Simulation summary

| Compound | System | Theory | Remark | Result |
|---|---|---|---|---|
| amorphous SiO2 with 4.1 F per nm² | butanethiol adsorbed, 1.45 nm² cell | transition-state theory on r²SCAN+rVV10 | not checked against measurements; one patch of a glass that a learned potential made; the slab has a lower form | activation energy of non-dissociative desorption at 250 °C (Arrhenius) 0.54 eV; log10(A_des / s⁻¹) for molecular desorption at 250 °C 17.0; log10(k_des/s⁻¹) for molecular desorption at 150 °C 10.6; log10(k_des/s⁻¹) for molecular desorption at 250 °C 11.8; log10(k_des/s⁻¹) for molecular desorption at 350 °C 12.7 |
| amorphous InGaZnO4 | Ga atom (bonded to 4 O at 1.83 to 1.93 Å), defect-free, quenched sample 6 | r²SCAN with semicore states | such values missed their lab check; a learned potential made the glass | nuclear quadrupole coupling constant C_Q of ⁷¹Ga 19.0 MHz |
| the gas-phase dissociative ionization e⁻ + Hf(MeCp)Me(OMe) → Hf(MeCp)(OMe) + CH3⁺ + 2 e⁻ | - | B2GP-PLYP-D3(BJ)//ωB97X-D3(BJ) | not checked against measurements | minimum energy thermochemically required for the reaction at 0 K 12.87 eV |
| AlN | Sn_Al defect, net spin 1 μB at charge 0 and 0 μB at charge -1 | DD-r²SCAN + one-dimensional multiphonon theory with HSE06 coupling | one charge is never the lowest (negative U); one vibration describes it poorly; near or past the s-wave limit, so it only shows fast capture; such values missed their lab check badly, and real capture can be far faster | direct NMP electron capture cross section, 300 K, charge state 0 1.1e-13 cm² |